{"compound": "Ba2O6SbY", "space_group": "No. 225", "system": "at the lattice parameters of Ba2ScSbO6", "method": "PBEsol", "remark": "without LO-TO splitting", "top zone-centre optical mode [cm⁻¹]": 851}
{"compound": "cubic sodium selenoantimonate", "space_group": "No. 217", "method": "PBEsol", "remark": "without LO-TO splitting", "top zone-centre optical mode [cm⁻¹]": 248}